CsMnVCl6 (space group P312), (11-20) surface plane, 9.5 Å thick film; WC (remark: doubtful: it includes the strain energy of another functional's geometry); γ_surf: 0.20 J m⁻²
La3ScAl4O12 (space group Im-3m); r²SCAN (remark: doubtful: the cell and its end members may not have kept one structure); energy relative to the composition-weighted average of LaAlO3 and ScAlO3 in their Pm-3m forms: 13.18 meV/atom
In3Cu2Co2Sb3 (space group P3m1), (11-20) surface, 4.1 Å film; r²SCAN; E_vac − E_F: 4.34 eV
CsScMnBr6 (space group P312); MS0; calculated maximum bandgap in the neighbourhood of the Fermi energy: 2.978 eV; calculated gap between the highest occupied and lowest unoccupied levels: 2.978 eV
Nb2TiC3 (space group C2/m), (010) surface, 9.3 Å film; GGA-PBEsol; E_vac − E_F: 3.86 eV
Y3Cu2Au (space group P4/mmm); r²SCAN; elastic stiffness coefficient c44: 35.13 GPa
ZrSnSe4 (space group Imm2), ultrathin sheet, 1 monolayer; LDA (remark: doubtful); E_vac − E_CBM: 5.19 eV
yttrium indium oxide (YInO3) (space group Pnma), (001) surface plane, 10.9 Å thick film; HSE; E_vac − E_CBM: 3.09 eV
Hf4NiGe (space group I422), (100) surface plane, 6.5 Å thick film; HSE; density of electronic states g(E) within roughly 0.2 eV on either side of the Fermi level: 0.664 states/eV per atom
Pt2Al3 (space group P-3m1), Hf substituting for Al (6-fold site), 1 in 18; r²SCAN; density of electronic states g(E) within roughly 0.4 eV on either side of the Fermi level: 0.208 states/eV per atom
LiNbO3-type magnesium metatitanate, substitutional Mn on the Ti site, 12.5% Mn substitution; GGA-PBEsol; total spin moment m_s of the cell: 3 μB; maximum atom-resolved spin moment: 2.452 μB
ScHfP2 (space group R-3m), (10-10) surface plane, 6.4 Å thick film; r²SCAN; E_vac − E_F: 4.05 eV